DFT results

Calculations on Hf3Al2 (P42/mnm) with LDA yield a computed bandgap of 0.0 eV. With HSE06, we obtain for tetragonal AgPd₄Ca₅ (P4/mmm) a computed bandgap of 0.0 eV. With mBEEF, we obtain for cubic GaCuHf₂(110) (Fm-3m) (film thickness 9.2 Å) a computed bandgap of 0.0 eV. Calculations on a (110)-cut slab of CrCs₂F₆ (thickness ≈ 13 Å, Cl substituted for the outermost F) with GGA-PBEsol yield a computed bandgap of 0.0 eV.